PBEsol gives Sr2Al3Zn (R-3m) a lowest q = 0 optical phonon frequency ν_opt (minus sign if imaginary) of 108.3 cm-1, a phonon-limited in-plane resistivity ρ_ab at 300 K of 19.25 uOhm cm, a ρ_ph(300 K) along c of 24.20 uOhm cm, an electron-phonon coupling constant λ of 0.526 and a conduction-electron mean free path at 300 K of 5.993 nm.
PBEsol+D3(BJ) predicts that monoclinic Zn4AsPN6 (Cm) (biaxially strained by +1% in the (010) plane) has a V/N of 10.9 A^3/atom.
HSE12s gives BaLa2Zn2 (Cmmm) (remark: without LO-TO splitting) a maximum zone-center phonon frequency (no LO-TO splitting) of 165 cm-1.
PBE0 gives Sc2GaAlN4 (I-4) a calculated band gap of 4.73 eV.
PBEsol predicts that orthorhombic La4O4TeS (Cmmm) (biaxially strained by +1.6% in the (100) plane) has an elastic strain energy of 4.669 meV per atom and an average in-plane stress (σ_xx + σ_yy)/2 (tensile > 0) of 2.231 GPa.
LDA predicts that tetragonal Sc4MgAg (P4/mmm) (remark: doubtful: it relaxed to a cell whose proportions differ from the given one's by over 8%) has a density of states N(E) averaged over approximately E_F ± 0.2 eV of 1.880 states/eV per atom.
HSE06 gives tetragonal MnPdCuGe2 (I-4m2) a total magnetic moment per atom of 0.79 μB/atom.
HISS predicts that CrAl3 (I4/mmm) (remark: not the ground state; doubtful) has a V/N of 15.3 A^3/atom.
LDA gives hexagonal BaCaBO3F (P-6) a modulus of rigidity (Hill average) of 35.88 GPa, a polycrystalline Young's modulus (Hill) of 95.40 GPa, a single-crystal elastic constant C11 of 131.7 GPa, a single-crystal elastic constant C12 of 64.46 GPa and a single-crystal elastic constant C13 of 61.47 GPa.
r²SCAN gives monoclinic K2CuGaF6 (C2/m) a lowest q = 0 optical phonon frequency ν_opt (minus sign if imaginary) of -45.48 cm-1, a relative permittivity ε_r (electronic contribution, averaged over directions) of 2.006 and a polarization-averaged long-wavelength refractive index of 1.416.
Measurements on Y3NbO7 (Fm-3m) find a Young's modulus of 236 GPa. HSE06 predicts that orthorhombic Y3NbO7 (Cmcm) has a calculated direct band gap of 4.562 eV, an orientationally averaged effective hole mass (harmonic average) of 1.843 m_0, a modulus of rigidity (Hill average) of 87.87 GPa, a polycrystalline Young's modulus (Hill) of 220.5 GPa, a Poisson's ratio from the Hill-averaged bulk and shear moduli of 0.255 and a polycrystalline longitudinal sound velocity of 6.980 km s⁻¹.
r2SCAN+rVV10 predicts that trigonal ordered Hg0.375Zn0.625S0.625Se0.375 (P3m1) (biaxially strained by +1.2% in the (0001) plane) has a V/N of 23.0 A^3/atom.